First-principles data

## substitutional C on the Si site near the interface of SiO2 on the polar faces of 4H-SiC, model 3, SiO2/4H-SiC interface #1 (Si-face, (0001)), 1.7 Å on the amorphous SiO2 side, bonded to 4 O
DFT-r2SCAN results
remark: one site in one model; shallow levels aren't counted
stable charge across the gap of 4H-SiC: 0.00 e